Computed values

[rev-vdW-DF2] Sn in place of one Si atom 4.5 Å below the Mo/Si-terminated tetragonal MoSi2(110) surface: height of Sn relative to the top atomic plane of the clean surface = -4.51 Å, off-site relaxation distance of tin = 0.06 Å, shortest Sn–Mo distance = 2.67 Å, shortest Sn–Si distance = 2.68 Å, partial charge on Sn from Bader analysis = 0.21 e, maximum host-atom displacement = 0.15 Å
[rev-vdW-DF2] one Sn atom filling a single Si vacancy 5.0 Å beneath the Ni/Si-terminated (010) facet of NiSi, axes b < a < c: height of Sn relative to the top atomic plane of the clean surface = -4.89 Å, off-site relaxation distance of tin = 0.13 Å, shortest Sn–Ni distance = 2.46 Å, shortest Sn–Si distance = 2.80 Å, partial charge on Sn from Bader analysis = 0.55 e, maximum host-atom displacement = 0.28 Å
[rev-vdW-DF2] tin replacing one titanium atom 4.6 Å below the C54 TiSi2(131) surface terminated by silicon and titanium, axes a < b < c: height of Sn relative to the top atomic plane of the clean surface = -4.48 Å, off-site relaxation distance of tin = 0.13 Å, shortest Sn–Si distance = 2.73 Å, shortest Sn–Ti distance = 3.17 Å, partial charge on Sn from Bader analysis = 0.17 e, maximum host-atom displacement = 0.38 Å